Simulation summary

CO loss from cyclo[C(CO)CHCHCHCH]* on Ir(100) to give cyclo[CCHCHCHCH]* and CO*; r²SCAN+rVV10//rev-vdW-DF2 (remark: not checked against measurements); ΔE_rxn (species adsorbed separately) -0.61 eV